Computed values

formula & symmetry & system & theory & remark & Arrhenius activation energy at 300 °C of the net-transport (not tracer) diffusivity of Au (across (100)) [eV] & log10 of the net-transport (not tracer) diffusivity of Au in cm²/s at 100 °C (across (100)) & log10 of the net-transport (not tracer) diffusivity of Au in cm²/s at 300 °C (across (100)) & log10 of the net-transport (not tracer) diffusivity of Au in cm²/s at 400 °C (across (100)) \\
\hline
AlAu & P2$_1$/m, #11 & 0.2 at% Au above stoichiometry, axes chosen so that β = 92° & PBEsol + transition-state theory with r2SCAN vibrations & the same calculation in r2SCAN missed its lab check on diffusion in compounds; a lower path may exist & 1.36 & -22.8 & -16.4 & -14.6 \\